Computed values

Calculations on a neutral niobium-on-tantalum antisite in tetragonal InNbTa [I4mm] (cell size N_atoms = 27) with DFT-r2SCAN yield a density of states N(E) averaged over approximately E_F ± 0.4 eV of 0.744 states/eV per atom.
With DFT-r2SCAN, we obtain for Sc substituting for Ta in Zr2TaMoC4 [P1] (1 in 4) a density of states N(E) averaged over approximately E_F ± 0.4 eV of 0.342 states/eV per atom.
With HSEsol, we obtain for lead substituting for tantalum in CGaTa₂ MAX phase [P6₃/mmc] (1 out of 16) a density of states N(E) averaged over approximately E_F ± 0.4 eV of 0.298 states/eV per atom.
Calculations on HfNbSe3Te [Pm] with DFT-PBEsol yield a density of states N(E) averaged over approximately E_F ± 0.4 eV of 0.499 states/eV per atom.